{"compound": "trigonal GaSnO3", "space_group": "P-31m, No. 162", "method": "r2SCAN", "elastic stiffness coefficient c13 [GPa]": 59.68, "elastic stiffness coefficient c33 [GPa]": 152.0, "elastic stiffness coefficient c44 [GPa]": 22.26, "Poisson's ratio (Hill)": 0.331, "longitudinal acoustic velocity (polycrystalline average) [km s⁻¹]": 5.558, "transverse sound velocity v_t of the polycrystalline aggregate [km s⁻¹]": 2.793}
{"compound": "tetragonal MgNi2Al", "space_group": "P4/mmm, No. 123", "method": "r2SCAN", "elastic stiffness coefficient c13 [GPa]": 111.6, "elastic stiffness coefficient c33 [GPa]": 135.6, "elastic stiffness coefficient c44 [GPa]": 103.0, "Poisson's ratio (Hill)": 0.304, "longitudinal acoustic velocity (polycrystalline average) [km s⁻¹]": 6.006, "transverse sound velocity v_t of the polycrystalline aggregate [km s⁻¹]": 3.186}
{"compound": "ZrGaAl2", "space_group": "P4/mmm", "method": "PBEsol", "elastic stiffness coefficient c13 [GPa]": 70.84, "elastic stiffness coefficient c33 [GPa]": 154.4, "elastic stiffness coefficient c44 [GPa]": 64.35, "Poisson's ratio (Hill)": 0.270, "longitudinal acoustic velocity (polycrystalline average) [km s⁻¹]": 5.865, "transverse sound velocity v_t of the polycrystalline aggregate [km s⁻¹]": 3.293}
{"compound": "rhombohedral ZnSc2O", "space_group": "R-3m, No. 166", "method": "LDA", "elastic stiffness coefficient c13 [GPa]": 76.87, "elastic stiffness coefficient c33 [GPa]": 199.7, "elastic stiffness coefficient c44 [GPa]": 70.31, "Poisson's ratio (Hill)": 0.271, "longitudinal acoustic velocity (polycrystalline average) [km s⁻¹]": 6.424, "transverse sound velocity v_t of the polycrystalline aggregate [km s⁻¹]": 3.599}